DFT results

We ran HSE06 on Ce-doped polar orthorhombic Hf0.5Zr0.5O2 (Pca2₁) with Ce on 25% of cation sites (stress-free, one Hf12Zr12Ce8O64 SQS, monodomain, 1 = long axis, 3 = polarization direction with fluorite as the nonpolar reference) (remark: not checked against measurements; the polar phase is strongly distorted; functionals disagree widely) and found that its piezoelectric constant d33 is -1.1 pm/V and its piezoelectric constant d33,f of a clamped film (along c) is -2.41 pm/V. When polar orthorhombic (Pca21) HfO2 with Lu on 12.5% of the cation sites and Nb on 12.5% of the cation sites (stress-free, one quasi-random Hf24Lu4Nb4O64 cell, uniform polarization reversal with the polar and spacer layers swapping roles) is calculated with r2SCAN+rVV10 (remark: not checked against measurements; another path to the same state is lower), the switching barrier is 74.9 meV per formula unit. We ran binary-encounter-Bethe (BEB) theory on Hartree-Fock orbitals with an ωB97M-V threshold on gaseous MoSF (name: fluorosulfidomolybdenum) (remark: not checked against measurements; Hartree-Fock's electronic state may differ from DFT's) and found that its electron-impact ionization rate coefficient (Maxwellian electrons, kT = 2 eV) is 3.1e-16 m³/s, its electron-impact ionization rate coefficient (Maxwellian electrons, kT = 3 eV) is 2.3e-15 m³/s, its electron-impact ionization rate coefficient (Maxwellian electrons, kT = 5 eV) is 1.4e-14 m³/s and its electron-impact ionization rate coefficient (Maxwellian electrons, kT = 10 eV) is 6.6e-14 m³/s. When dissociative electron ionisation of an isolated W(CF3)Cl5 molecule into WCl5⁺, neutral CF3 and 2 outgoing electrons is calculated with B2GP-PLYP-D3(BJ)//ωB97X-D3(BJ) (remark: not checked against measurements), the thermochemical threshold energy at 0 K is 9.44 eV. When a Zn atom (bonded to 4 O; 2.64 Å from the defect) at an O vacancy holding one H (charge +1; as H on metal; the missing O was bonded to 3 In; nearest metals In at 2.0 Å, In at 2.5 Å, Zn at 2.8 Å, In at 2.9 Å and In at 3.3 Å) in amorphous oxide with a metal composition of In:Ga:Zn = 4:2:3 is calculated with r2SCAN (remark: not checked against measurements; a learned potential made the glass; without the cell's charged background, about 0.2 eV higher per unit of positive charge; with the core hole its sign may differ), the initial-state Zn 1s binding-energy shift (relative to its element's mean in the defect-free film) is 0.40 eV and the initial-state Zn 1s binding-energy shift (relative to the same atom without the defect) is 0.14 eV. We ran a collision-limit estimate on CCSD(T)//PBE0-D3(BJ) on the gas-phase reaction NiCl2(PH3) → NiCl2 + PH3 (remark: not checked against measurements; a ground state's spin is unsure; the program warned about an electronic state) and found that its log10 of an upper bound on the high-pressure rate constant in s⁻¹ (200 °C) is 5.8, its log10 of an upper bound on the high-pressure rate constant in s⁻¹ (300 °C) is 7.5 and its log10 of an upper bound on the high-pressure rate constant in s⁻¹ (400 °C) is 8.7. We ran r2SCAN+rVV10 on the reaction BCl3(g) + H* → BCl2* + HCl(g) (exchange with a surface group; the two bonds swap partners) at a surface Ge atom on hydrogen-covered germanium (111) surface (A = 1.25 nm² per surface cell) (remark: not checked against measurements) and found that its adsorption energy before reaction (negative if bound) is -0.21 eV, its reaction energy (from the separated reactants to the separated products) is 0.55 eV, its reaction energy (from the separated reactants to the adsorbed products, before desorption) is 0.38 eV and its desorption energy of the gaseous product is 0.16 eV. We ran transition-state theory on optB88-vdW//r2SCAN+rVV10 on H2O adsorbed on a full inhibitor layer of benzotriazole (bound by benzotriazole + OH* → C6H4N3* + H2O; 2.1 per nm²) on amorphous SiO2 with 4.1 OH per nm² (1.45 nm² cell, gas at 10 Pa) (remark: r2SCAN+rVV10 missed its lab check on layers' densities and losses; one patch of a glass that a learned potential made; the slab has a lower form) and found that its log10 of the equilibrium fractional coverage by the intact molecule, ignoring reactions (250 °C) is -6.3. We ran LDA on r2SCAN+rVV10 geometries on polar orthorhombic Pca2₁ Hf0.5Zr0.5O2 with an O vacancy at the 180° domain wall on (010) (with the tetragonal pattern kept and the polar layers in register, cations ordered in planes that alternate along c, at +1% biaxial strain across the polar axis, charge +2, defect at (0.25, 0.75, 0.25) of the non-polar parent's cell, 3-fold O site, one defect per 53 Å² of wall) (remark: not checked against measurements; the periodic cell distorts the wall's potential step; uncorrected for its images' field, which can attract the wall) and found that its size of its energy difference between the two domains is 0.004 eV. We ran rev-vdW-DF2 on nitrogen incorporated at one Si lattice site 0.6 Å beneath the Si-terminated (111) surface of TiSi2 (C54) (a < b < c setting, N relaxes off-site) (remark: the clean surface is partly reconstructed; metastable, as a structure with a displaced host atom lies lower) and found that its height of N above the clean surface's top atoms is -0.35 Å, its displacement of N from the lattice site is 1.16 Å, its distance from N to the nearest Si is 1.75 Å, its distance from N to the nearest Ti is 1.88 Å, its Bader charge of N is -1.62 e and its largest displacement of a host atom is 0.91 Å. When an O atom (bonded to 1 In and 2 Ga; 2.90 Å from the defect) at an O vacancy holding one H (charge +1; as H on metal; the missing O was bonded to 2 In and 1 Ga; nearest metals Ga at 1.8 Å, In at 2.3 Å, In at 2.4 Å, Ga at 3.3 Å and In at 3.4 Å) in amorphous InGaZnO4 of low density (5.24 g/cm³) is calculated with r2SCAN (remark: such values missed their lab check; a learned potential made the glass), the quadrupole coupling C_Q of ¹⁷O is 4.45 MHz and the field-gradient asymmetry η is 0.31. We ran r2SCAN+rVV10 with HSE06 band edges on I on S's site in 2H-MoS2 [P63/mmc] (in the growth that favours it most, with chemical potentials relative to the elements of -1.06 eV for I and -1.49 eV for S) (remark: not converged with the cell's size; not checked against measurements) and found that its formation energy with Fermi level at valence band top (charge +1) is 1.09 eV, its formation energy with Fermi level at valence band top (charge 0) is 2.15 eV, its formation energy with Fermi level at valence band top (charge -1) is 3.50 eV and its formation energy with Fermi level in mid gap is 1.83 eV. When the open step along [11-2] on the (111) surface of CoSi2 (fluorite structure, unreconstructed, terrace ending in a whole Si-Co-Si layer, one layer high, from the vicinal (153) surface with terraces 5.6 Å wide, lowest-energy edge termination in PBEsol at midway chemical potentials, whose least coordinated atom is Si with 5 neighbours, with 1 more Si atom per period than the crystal and its terraces would have) is calculated with r2SCAN+rVV10 on rescaled PBEsol geometries (remark: this method missed its lab check), the step formation energy per period (chemical potentials midway between the pure elements' limits) is 1442 meV, the step formation energy per length (chemical potentials midway between the pure elements' limits) is 221.9 meV/Å, the step formation energy per period (Co-rich, at pure Co's chemical potential) is 1767 meV and the step formation energy per period (Si-rich, at pure Si's chemical potential) is 1118 meV. We ran B2GP-PLYP-D3(BJ)//ωB97X-D3(BJ) on the gas-phase dissociative ionization e⁻ + TiCl3(NEtMe) → TiCl2(NEtMe)⁺ (rearranged) + Cl + 2 e⁻ (remark: not checked against measurements) and found that its thermochemical threshold energy at 0 K is 11.46 eV. When P at the Σ3 (111)[1-10] STGB in bcc Mo (interstitial dopant, areal concentration 2.91×10¹⁸ m⁻²) is calculated with LAK + Landauer transport (remark: the same calculation in r2SCAN missed its lab check on pure metals' clean boundaries; may not be converged), the specific resistance added to the clean boundary's is 0.097 fΩ m², the specific resistance is 0.904 fΩ m², the mean electron reflection probability is 51.2 % and the Landauer conductance per area is 0.5668 ×10¹⁵ S/m². When a complex of In-site Ga and O-site C in bixbyite diindium trioxide (charge +2, on the In site with 6 O at 2.13 to 2.23 Å, atom: O with 1 C at 1.28 Å and 2 In at 2.26 to 2.40 Å, 1.3 Å from the defect) is calculated with r2SCAN ΔSCF (remark: such values missed their lab check), the initial-state part of the O 1s shift (relative to the perfect crystal) is 2.73 eV.